Computed values

r2SCAN with HSE06 band edges run on BiAsO4 (space group P21/c), interstitial O, in the growth that favours it most (remark: further charges may be stable) finished: formation energy with the Fermi level at midgap = 2.12 eV
HSE06 run on hexagonal germanium(IV) oxide, Vac_Ge-Hᵢ complex (remark: v_Ge–H_i can rearrange into a lower defect) finished: trap level E_t − E_v (0/1-) = 3.03 eV, trap depth E_c − E_t (0/1-) = 2.44 eV
HSE06 run on Hg3TeS2 (space group Cc), S vacancy, site 4a at 0.39 0.26 0.64 (remark: further charges may be stable) finished: trap level E_t − E_v (2+/1+) = 0.11 eV, trap depth E_c − E_t (2+/1+) = 0.01 eV, trap level E_t − E_v (1+/0) = 0.12 eV, trap depth E_c − E_t (1+/0) = 0.00 eV
HSE06 run on K3PaSn2S6 (space group C2/m), K on Sn's site finished: trap level E_t − E_v (0/1-) = 0.02 eV, trap depth E_c − E_t (0/1-) = 2.04 eV